Simulation summary

AlN(0001), with OH on three in four of the top Al atoms and H2O on the rest by HSE06//r2SCAN+rVV10 (remark: the slab has an unscreened polarization field; this level lies at the slab's back; the surface is metastable, as it has a lower form; a thin slab's edges, which may be those of its other face) => conduction band minimum relative to the vacuum level -3.51 eV